compound & system & functional & remark & result \\
\hline
surface-bound MoO$_3$ on the (321) facet of molybdenum & supercell area of 1.11 nm² & rev-vdW-DF2 & at best metastable in rev-vdW-DF2; lies above a mixture of thinner and denser layers in rev-vdW-DF2 & work function of the adsorbate-covered surface at 1.8 per nm² 4.73 eV; adsorbate Bader charge, averaged over the adlayer, at 1.8 adsorbates/nm² -2.20 e; work function of the adsorbate-covered surface at 2.7 per nm² 4.89 eV; adsorbate Bader charge, averaged over the adlayer, at 2.7 adsorbates/nm² -1.90 e \\
adlayer of NiCp on Al-terminated Ni2Al3(10-11) & supercell area of 1.21 nm² & rev-vdW-DF2 & - & work function of the adsorbate-covered surface at 3.3 per nm² 3.58 eV; adsorbate Bader charge, averaged over the adlayer, at 3.3 adsorbates/nm² -1.53 e; work function of the adsorbate-covered surface at 4.1 per nm² 4.22 eV; adsorbate Bader charge, averaged over the adlayer, at 4.1 adsorbates/nm² -1.52 e \\